Calculations on InGaSTe (space group P-3m1) (under biaxial strain of -1.5% in the (0001) plane) with PET-MAD-S 1.6+D3(BJ) (machine-learned potential) yield an energy difference ΔE with respect to the unstrained lattice of 3.169 meV per atom and a mean in-plane normal stress in the tension-positive convention of -1.242 GPa.